{"compound": "TaZrCu", "space_group": "I4mm", "system": "neutral Ta-on-Zr antisite, 27-atom cell, from the pure elements", "method": "PET-OMat-S (machine-learned potential)", "defect formation energy [eV]": 0.34}
{"compound": "GeC", "system": "neutral antisite C on the Ge sublattice (C_Ge) in a sheet, 32-atom simulation cell, Ge-rich chemical potentials", "method": "PBE", "remark": "doubtful", "defect formation energy [eV]": -0.79}
{"compound": "Si₂GeN₄", "space_group": "P1, no. 1", "system": "neutral vacant Si site (Va_Si) (site 8 of 8), 28-site supercell, all Δμ = 0 relative to the elemental phases", "method": "r2SCAN", "defect formation energy [eV]": 11.67}
{"compound": "GeBi₄Te₇", "space_group": "P3̄m1, no. 164", "system": "neutral vacant Bi site (Va_Bi) (site 2 of 2), 36-site supercell, all Δμ = 0 relative to the elemental phases", "method": "rev-vdW-DF2", "remark": "doubtful", "defect formation energy [eV]": 2.63}
{"compound": "1T-TiSe₂", "system": "neutral F interstitial (Fᵢ), 27-site supercell, all Δμ = 0 relative to the elemental phases", "method": "LDA", "remark": "doubtful: it includes the strain energy of another functional's geometry", "defect formation energy [eV]": -1.81}
{"compound": "Mg3S2Se", "space_group": "I-4m2", "system": "neutral Mg interstitial, 30-atom cell, from the pure elements", "method": "MACE-MPA-0 (machine-learned potential)", "defect formation energy [eV]": 1.70}
{"compound": "nickeline (NiAs)", "space_group": "P6₃/mmc, no. 194", "system": "neutral vacant Ni site (Va_Ni), 32-atom simulation cell, Ni-rich chemical potentials", "method": "LAK", "remark": "doubtful: it includes the strain energy of another functional's geometry", "defect formation energy [eV]": 0.58}
{"compound": "Sn₃SiC₄", "space_group": "P4̄3m, no. 215", "system": "neutral O interstitial (Oᵢ), 32-site supercell, all Δμ = 0 relative to the elemental phases", "method": "SevenNet-l3i5 (machine-learned potential)", "defect formation energy [eV]": -0.80}
{"compound": "Ti₃HfCN₃", "space_group": "R3m, no. 160", "system": "neutral vacant Hf site (Va_Hf), 32-site supercell, all Δμ = 0 relative to the elemental phases", "method": "MACE-MPA-0 (machine-learned potential)", "defect formation energy [eV]": 4.93}
{"compound": "Ge₃N₄", "space_group": "P31c, no. 159", "system": "neutral vacant N site (Va_N) (site 3 of 4), 28-atom simulation cell, N-rich chemical potentials", "method": "PBE+D3(BJ)", "remark": "doubtful: it includes the strain energy of another functional's geometry", "defect formation energy [eV]": 2.29}
{"compound": "NbSnS₂Se₂", "space_group": "P3m1, no. 156", "system": "neutral antisite S on the Sn sublattice (S_Sn), 24-site supercell, all Δμ = 0 relative to the elemental phases", "method": "PBE+D3(BJ)", "defect formation energy [eV]": 1.98}
{"compound": "VNiSi", "space_group": "F4̄3m, no. 216", "system": "neutral vanadium self-interstitial, 24-site supercell, all Δμ = 0 relative to the elemental phases", "method": "MACE-MPA-0 (machine-learned potential)", "defect formation energy [eV]": 0.16}
{"compound": "3R-MoS₂", "system": "neutral vacant S site (Va_S) (site 2 of 2), in-plane strain: +1.5% biaxial, plane: (0001), cell size: 36 atoms, μ_Mo at the Mo-rich limit", "method": "PBEsol", "remark": "doubtful: it includes the strain energy of another functional's geometry", "defect formation energy [eV]": 1.72}
{"compound": "Sc3AlN4", "space_group": "C2/m", "system": "neutral N vacancy (next to 1 Al and 5 Sc), 32-atom cell, from the pure elements", "method": "PBEsol", "defect formation energy [eV]": 3.48}
{"compound": "SnGeO4", "space_group": "Cmmm", "system": "neutral F interstitial, 24-atom cell, from the pure elements", "method": "SevenNet-l3i5 (machine-learned potential)", "defect formation energy [eV]": 1.31}
{"compound": "HfZrO₄", "space_group": "Cmmm, no. 65", "system": "neutral vacant Hf site (Va_Hf), 24-site supercell, all Δμ = 0 relative to the elemental phases", "method": "PBE", "defect formation energy [eV]": 16.96}